HSE06 run on ordered K0.5Na0.5Sr0.5Ca0.5I3 (R3, No. 146), uniaxial strain ∥ [11-20]: +2%, transverse dimensions constant finished: computed E_g^dir = 5.130 eV